potassium cuprate(III), film, in (100) orientation,, about 9 Å thick, with Na for the outermost K / HISS / electron affinity: 3.5 eV
trigonal BeTe2Zn (11-20) in P3m1, 4.1 Å film / HSE06 hybrid DFT / electron affinity: 2.6 eV
orthorhombic AuGaTe2 in Ibam, two-dimensional (2D) nanosheet, 1 layer / TASK / electron affinity: 3.6 eV
CuGaTe2, (110) film, about 8 Å thick, with Se for the outermost Te / DFT (PBEsol) / electron affinity: 4.0 eV
rhombohedral scandium(III) sulfide (10-10) in R-3c, 5.5 Å film / EV93 / electron affinity: 4.4 eV
trigonal Cl6CsSnY (11-20) in P312, 7.2 Å film / MGGAC / electron affinity: 2.5 eV
GeSi3 in I-42d, (110) surface, 15.5 Å film, hydrogen-capped / TASK / electron affinity: 3.2 eV
tetragonal CsHgNaTe2 (100) in I-4m2, 4.8 Å film / r2SCAN meta-GGA / electron affinity: 2.9 eV
GaAl4N5 in I-4, (100) surface, 3.5 Å film / TASK / electron affinity: 3.7 eV
Ba2PbF6 in Immm, (001) surface, 19.2 Å film / r2SCAN+rVV10 / electron affinity: 0.3 eV
beta-PbO2 in P42/mnm, (100) surface, 10.0 Å film / DFT (PBEsol) / electron affinity: 7.3 eV
tetragonal CaCs2F4 (001) in I4/mmm, 7.4 Å film / vdW-DF3-opt2 / electron affinity: 1.2 eV